CaBiS<sub>2</sub>Cl (space group C2/m) by DD-RSH-CAM+SOC → computed E<sub>gap</sub> 2.8 eV
In (space group I4/mmm) by GGA-PBEsol → lattice constant a 3.190 Å, c-axis length 5.025 Å, crystallographic density D<sub>x</sub> 7.458 g/cm^3, average nearest-neighbor distance ⟨d<sub>NN</sub>⟩ 3.190 Å [observed: a = 3.251, c = 4.947 Å (tetragonal, 299 K), density 7.28 g/cm³ (A6, tetragonal, x-ray)]
SrMg2As2 (space group I4/mmm) by PET-MAD-S 1.6 (machine-learned potential) → C<sub>11</sub> 109.3 GPa, C<sub>12</sub> 13.49 GPa, C<sub>13</sub> 17.77 GPa, C<sub>33</sub> 87.80 GPa, C<sub>44</sub> -1.47 GPa
Sc<sub>4</sub>GaN<sub>5</sub> (space group Immm) by GGA-PBEsol → directional harmonic mean hole mass ⟨1/m<sub>h</sub>*⟩⁻¹ 0.406 m_e, modulus of rigidity (Hill average) 143.7 GPa, isotropic Young's modulus in the Voigt–Reuss–Hill (VRH) scheme 352.0 GPa, Poisson's ratio ν<sub>H</sub> in the Hill approximation 0.224, polycrystalline longitudinal elastic wave velocity v<sub>l</sub> 9.089 km/s
YTaN<sub>2</sub> (space group P6<sub>3</sub>/mmc) by HSE → C<sub>33</sub> 555.5 GPa, C<sub>44</sub> 185.1 GPa, Poisson's ratio ν<sub>H</sub> in the Hill approximation 0.220, polycrystalline longitudinal elastic wave velocity v<sub>l</sub> 7.042 km/s, speed of sound (shear waves, polycrystal) 4.221 km/s, Debye temperature from elastic constants 608.6 K
Mg<sub>3</sub>Zn<sub>2</sub>O<sub>5</sub> (space group C2/m) by HSE06+BSE → lowest direct exciton binding energy 0.476 eV, n(589 nm) with excitonic effects 1.896
Ga<sub>3</sub>BP<sub>3</sub>Sb (space group Amm2) by GGA-PBEsol → DOS near E<sub>F</sub> (about ±0.2 eV) 0.101 states/eV per atom, modulus of rigidity (Hill average) 39.04 GPa, isotropic Young's modulus in the Voigt–Reuss–Hill (VRH) scheme 100.1 GPa, Poisson's ratio ν<sub>H</sub> in the Hill approximation 0.282, hardness (Vickers, empirical estimate) 5.895 GPa, polycrystalline longitudinal elastic wave velocity v<sub>l</sub> 5.290 km/s
NbCoNiAl (space group F-43m), +2% [111] uniaxial strain, lateral dimensions fixed by optB88-vdW → magnetic moment 0.2 μB per atom